{"compound": "As1 Cr2 O8 Sc1", "space_group": "Imm2", "method": "r²SCAN", "ρ_calc [g cm⁻³]": 4.89, "energy above the convex hull of competing phases [meV per atom]": 113, "E_coh per atom [eV atom⁻¹]": 5.27, "N(EF) [per eV per atom]": 0.29}
{"compound": "LaOsPH", "space_group": "P4/nmm", "method": "r²SCAN", "heat of formation [eV atom⁻¹]": -0.93}
{"compound": "Au1 Cs1 Pd2 Se4", "space_group": "C2/m", "method": "HSEsol", "heat of formation [eV atom⁻¹]": -0.61}
{"compound": "Cs1 Cu1 Mo1 Se4", "space_group": "I-4", "method": "HSEsol", "heat of formation [eV atom⁻¹]": -0.69}
{"compound": "B4 C3 Ni4 Y3", "space_group": "I4/mmm", "method": "GGA-PBE", "heat of formation [eV atom⁻¹]": -0.53}
{"compound": "Ga2 Li3 Ni1", "space_group": "P3m1", "method": "r²SCAN", "ρ_calc [g cm⁻³]": 4.62, "energy above the convex hull of competing phases [meV per atom]": 43, "E_coh per atom [eV atom⁻¹]": 2.80, "N(EF) [per eV per atom]": 0.31}
{"compound": "O4 Tb1 V1", "space_group": "I41/amd", "method": "GGA-PBE", "remark": "4f moments left out", "magnetic moment [μB per atom]": 0.00}
{"compound": "Li1 Lu2 Na1 O4", "space_group": "P2/c", "method": "HSE06", "heat of formation [eV atom⁻¹]": -2.94}
{"compound": "As4 Fe3 Ni4", "space_group": "I-42m", "system": "transition: Curie", "method": "r2SCAN linear response, Monte Carlo", "Curie temperature from linear-response exchange parameters [K]": 672}
{"compound": "Ag3 I5 K2", "space_group": "P3m1", "method": "r2SCAN+rVV10", "ρ_calc [g cm⁻³]": 4.54, "E_coh per atom [eV atom⁻¹]": 2.63}
{"compound": "Cu2 Ga3 Mn3 Ni8", "space_group": "P4/mmm", "method": "r²SCAN", "ρ_calc [g cm⁻³]": 8.63, "E_coh per atom [eV atom⁻¹]": 4.24, "N(EF) [per eV per atom]": 0.378}
{"compound": "I2 O7 Ti1", "space_group": "Cmc21", "method": "r2SCAN+rVV10", "V/N [Å³ per atom]": 14.7}
{"compound": "corundum (Al2O3)", "method": "GGA-PBE", "heat of formation [eV atom⁻¹]": -2.98, "observed": "formation enthalpy -1675.7 kJ/mol, or -3.4735 eV/atom (α)"}
{"compound": "Cr2 Li1 O4", "space_group": "P21/c", "method": "r²SCAN", "magnetic moment [μB per atom]": 0.00}
{"compound": "Ni2 Sb3 V1", "space_group": "Cmcm", "system": "double counting: fixed, kelvin: 600", "method": "PBEsol+DMFT at 600 K with a fixed double counting", "proportion of states on the magnetic ions at the poorer edge of the DMFT band gap, defined as 0 if the gap is absent or set by a broad band [%]": 0.0}
{"compound": "Ca4 La1 Sb1 Te4", "space_group": "I4/m", "method": "r²SCAN", "heat of formation [eV atom⁻¹]": -1.81}